First-principles data

r2SCAN+rVV10 predicts that C12OBr10 (space group P-1) has a mean electron mass of 0.76 m_e.

r2SCAN+rVV10 predicts that Tl2CaThSe4 (space group P2/m) has a mean electron mass of 1.50 m_e.

r2SCAN gives PbWO3(SeO3) (space group P-1) a mean electron mass of 1.40 m_e.

r2SCAN+rVV10 gives Cs2KLuSb2 (space group Ibam) a mean electron mass of 0.87 m_e.

r2SCAN gives Al6Ge5 (space group R-3c) a mean electron mass of 0.26 m_e.

r2SCAN+rVV10 predicts that Ra2PoSe2 (space group I4/mmm) has a mean electron mass of 0.61 m_e.

r2SCAN gives PbAlPuO6 (space group P-31c) a mean electron mass of 19.00 m_e.

r2SCAN gives Cm2MoN4 (space group Fddd) a mean electron mass of 0.42 m_e.

r2SCAN+rVV10 gives CaYCuTe2Se (space group Cmcm) a mean electron mass of 0.59 m_e.

r2SCAN gives Na2BeSnF6 (space group P1) a mean electron mass of 1.00 m_e.

r2SCAN+rVV10 gives C17H15NO3 (space group P-1) a mean electron mass of 4.60 m_e.

r2SCAN predicts that Bi4V2O11 (space group C2) has a mean electron mass of 4.10 m_e.

r2SCAN predicts that BaZrSiO5 (space group C2/c) has a mean electron mass of 1.40 m_e.

r2SCAN gives calcium sulfide (space group P6_3/mmc) a mean electron mass of 0.54 m_e.

r2SCAN gives Zr3Ru4Sn (space group R-3m) a mean electron mass of 0.39 m_e.

r2SCAN+rVV10 predicts that SrGdCuTeSe2 (space group Cmcm) has a mean electron mass of 0.75 m_e.